Calculations on Ba₂Hf₂O₅S in #139 (uniaxially strained by -2.25% along [110]) with SevenNet-0 (machine-learned potential) yield a strain energy per atom of 6.031 meV/atom and a uniaxial stress σ (positive in tension) of -5.374 GPa.

Calculations on Sc₃YIn₂Ga₃N₉ in #157 (uniaxially strained by -3% along [11̄00]) with DFT-PBEsol yield a strain energy per atom of 8.870 meV/atom and a uniaxial stress σ (positive in tension) of -8.639 GPa.

Calculations on FeBC in P63mc (-0.5% biaxial strain in the (11-20) plane) with PET-OMat-S (machine-learned potential) yield a strain energy per atom of 0.449 meV/atom and a ⟨σ∥⟩ (tension positive) of -1.848 GPa.

Calculations on Ge5Si9 in R3m (-3% biaxial strain in the (0001) plane) with Tersoff (force field) yield a strain energy per atom of 25.08 meV/atom and a ⟨σ∥⟩ (tension positive) of -6.624 GPa.

Calculations on TaNbVN₃ in #156 (uniaxially strained by +1.5% along [0001]) with DFT (LDA) yield a strain energy per atom of 5.183 meV/atom and a uniaxial stress σ (positive in tension) of 11.96 GPa.

Calculations on Cd₂SeS in #115 (uniaxially strained by -1% along [100]) with CHGNet 0.3.0+D3(BJ) (machine-learned potential) yield a strain energy per atom of 0.106 meV/atom and a uniaxial stress σ (positive in tension) of -0.117 GPa.

With DFT-PBEsol, we obtain for In3GaPAs3 in Pmm2 (+1.5% uniaxial strain along [100], other dimensions held) a strain energy per atom of 1.678 meV/atom and a uniaxial stress σ (positive in tension) of 1.459 GPa.

Calculations on Ba₂CaWS₆ in #87 ((100) plane strained biaxially by +2%) with DFT-PBEsol yield a strain energy per atom of 5.282 meV/atom and a ⟨σ∥⟩ (tension positive) of 1.792 GPa.

Calculations on VCo2NiSi2 in P21/m (-0.5% uniaxial strain along [001]) with PET-OMat-S (machine-learned potential) yield a strain energy per atom of 0.212 meV/atom and a uniaxial stress σ (positive in tension) of -1.145 GPa.

Calculations on ZrMoN₂ in #12 ((001) plane strained biaxially by -1.6%) with DFT-PBEsol yield a strain energy per atom of 7.766 meV/atom and a ⟨σ∥⟩ (tension positive) of -7.502 GPa.

Calculations on HfZrTi2O8 in Cmm2 (+1% uniaxial strain along [100]) with PET-MAD-S 1.6 (machine-learned potential) yield a strain energy per atom of 1.398 meV/atom and a uniaxial stress σ (positive in tension) of 3.836 GPa.

Calculations on Ge9Si in I-4m2 (+1.2% biaxial strain in the (001) plane) with Tersoff (force field) yield a strain energy per atom of 3.030 meV/atom and a ⟨σ∥⟩ (tension positive) of 1.781 GPa.

Calculations on Na2Be3S4 in P-6m2 (+1.2% biaxial strain in the (0001) plane) with DFT-PBEsol yield a strain energy per atom of 2.546 meV/atom and a ⟨σ∥⟩ (tension positive) of 1.812 GPa.

Calculations on WPt in Pmma (-1% biaxial strain in the (100) plane) with CHGNet 0.3.0 (machine-learned potential) yield a strain energy per atom of 3.419 meV/atom and a ⟨σ∥⟩ (tension positive) of -3.444 GPa.

With MEAM (force field), we obtain for MnFe₂Co in #10 ((001) plane strained biaxially by +2%, remaining dimensions unchanged) a strain energy per atom of 11.69 meV/atom and a ⟨σ∥⟩ (tension positive) of 7.647 GPa.

With SevenNet-l3i5 (machine-learned potential), we obtain for a sheet of SnAsSe3 (+4.8% uniaxial strain in its plane, at right angles to a shortest lattice vector, other dimensions held) a strain energy per atom of 5.698 meV/atom and a uniaxial stress (tension positive) of 0.852 N/m.

Calculations on tetragonal lanthanum vanadate ((100) plane strained biaxially by +1%) with PET-OMat-S (machine-learned potential) yield a strain energy per atom of 2.429 meV/atom and a ⟨σ∥⟩ (tension positive) of 2.422 GPa.

With DFT-PBE, we obtain for PbHfS₃ in #62 (uniaxial ε_[010] = -1.5%, ε⊥ = 0) a strain energy per atom of 1.843 meV/atom and a uniaxial stress σ (positive in tension) of -1.526 GPa.

With rev-vdW-DF2, we obtain for In₂SeS in #187 ((0001) plane strained biaxially by +2%) a strain energy per atom of 5.345 meV/atom and a ⟨σ∥⟩ (tension positive) of 1.466 GPa.

With r2SCAN+D3(BJ)-ATM, we obtain for α-gallium phosphate in #152 (strained +3% in shear between [11̄00] and [0001]) a strain energy per atom of 1.343 meV/atom and a shear stress of 1.144 GPa.

With DFT-PBE, we obtain for gamma′-Fe₄C (uniaxial ε_[111] = +3%, ε⊥ = 0) (remark: doubtful) a strain energy per atom of 6.871 meV/atom.

Calculations on lanthanum disilicate (La₂Si₂O₇) in #227 (uniaxially strained by -0.8% along [001]) with MACE-MPA-0+D3(BJ) (machine-learned potential) yield a strain energy per atom of 0.566 meV/atom and a uniaxial stress σ (positive in tension) of -2.017 GPa.

Calculations on Mo2ZrN3 in P-3m1 (-1% biaxial strain in the (0001) plane) with PET-MAD-S 1.6 (machine-learned potential) yield a strain energy per atom of 4.022 meV/atom and a ⟨σ∥⟩ (tension positive) of -6.112 GPa.

With SevenNet-0 (machine-learned potential), we obtain for cubic Laves phase TiCo₂ (uniaxially strained by +3% along [001]) a strain energy per atom of 3.564 meV/atom and a uniaxial stress σ (positive in tension) of 3.070 GPa.